Q: What does r2SCAN+rVV10 give for the reaction Mo(CO)6 → MoC6O6* (in which the surface's Si-O bond parts) on dehydrated amorphous SiO2 with 1.4 free OH groups per nm² and strained, exposed Si atoms (A = 1.45 nm² per cell) (remark: this method missed its lab check on barriers; one patch of a glass that a learned potential made; the slab has a lower form)?
A: The activation barrier (from the adsorbed state) is 1.40 eV and the transition-state energy (relative to the separated reactants) is 0.73 eV.